DFT results

1. Rb5O2I (Cmcm, #63): r2SCAN+rVV10 electric field gradient Vzz at O -1.74 ×10²¹ V/m², EFG asymmetry (O) 0.97, magnitude of e²qQ/h at the O site 1.08 MHz, highest-frequency O NQR line 0.287 MHz, electric field gradient Vzz at I -2.98 ×10²¹ V/m², EFG asymmetry (I) 0.86
2. Ca2RuIrSn4 (Amm2, #38): DFT (r2SCAN) N(EF) with SOC 0.44 per eV per atom
3. La3Pt4Ga4 (Immm, #71): DFT (r2SCAN) occupation n_5d per La atom 2.1, centre of gravity of the occupied La 5d states with respect to the Fermi energy -3.06 eV, occupation n_4f per La atom 0.2, centre of gravity of the occupied La 4f states with respect to the Fermi energy -2.31 eV, occupation n_5d per Pt atom 8.9, centre of gravity of the occupied Pt 5d states with respect to the Fermi energy -3.59 eV
4. CaAu6Zn3 (P1, #1): DFT (r2SCAN) unscreened intraband plasma energy 4.63 eV, minimum principal-axis bare plasma energy ħω_p,min 4.48 eV, localised surface plasmon Q factor (−ε1/ε2) for 633 nm light 1.5, solar absorptance at zero transmittance 25 %, T_vis of a 10 nm film 39 %, width of the photon-energy range with hyperbolic dispersion 0.00 eV
5. Ba3Pt2Au4 (C2/m, #12): DFT (r2SCAN) unscreened intraband plasma energy 3.74 eV, minimum principal-axis bare plasma energy ħω_p,min 2.37 eV, lowest plasmon energy 20.53 eV, solar absorptance at zero transmittance 59 %, T_vis of a 10 nm film 39 %, width of the photon-energy range with hyperbolic dispersion 0.00 eV
6. Tl2MgCdBr6 (R-3, #148): r2SCAN+rVV10 in-plane (ab) electron effective mass 0.58 mₑ, electron effective mass me* along the c direction 0.41 mₑ
7. CsYSe3O8 (P-1, #2): DFT (r2SCAN) formation energy -1.65 eV/atom
8. Y8Zn2In (C2/m, #12): DFT (r2SCAN) total magnetic moment per atom 0.00 μB/atom
9. CrF3·9H2O (R3, #146): r2SCAN+U+rVV10 shifted to the HSE06 gap photon energy hν at the 1 per micron onset of direct absorption 7.39 eV, calculated absorption onset energy minus bandgap 1.34 eV, photon energy hν at the 10 per micron onset of direct absorption 7.44 eV, coefficient of direct absorption for 589 nm light 0.00 per μm, theoretical maximum power conversion efficiency of a 0.5 μm thick solar cell from direct absorption 0.0 %
10. RbNa2Hg2Br7 (Imm2, #44): r2SCAN+rVV10 formation energy -1.17 eV/atom
11. Ni2Au8Zn (C2/m, #12): DFT (r2SCAN) Ni 3d partial density of states at the Fermi level per eV per Ni atom 1.19, Au 5d partial density of states at the Fermi level per eV per Au atom 0.098, Zn 3d partial density of states at the Fermi level per eV per Zn atom 0.004
12. La3PtSi3 (Imm2, #44): DFT (r2SCAN) electronic DOS at the Fermi energy 0.58 per eV per atom
13. BaPbF6 (barium hexafluoroplumbate) (R-3m, #166): DFT (r2SCAN) effective hole mass parallel to the ab plane 2.4 mₑ, c-axis hole mass mh,c 16 mₑ
14. Rb3TlS3 (C2/m, #12): r2SCAN+rVV10 avg. Bader vol. (Rb) 29.5 Å³, avg. Bader vol. (Tl) 24.3 Å³, avg. Bader vol. (S) 39.3 Å³
15. Y2NiIrGa4 (Amm2, #38): DFT (r2SCAN) occupation n_4s per Ga atom 1.1, centre of gravity of the occupied Ga 4s states with respect to the Fermi energy -6.69 eV, occupation n_4p per Ga atom 2.2, centre of gravity of the occupied Ga 4p states with respect to the Fermi energy -2.99 eV
16. Hf3Zr3TiN8 (R-3m): DFT (r2SCAN) reflectance at 450 nm 25 %, reflectance at 550 nm 17 %, reflectance at 633 nm 71 %, reflectance at 650 nm 73 %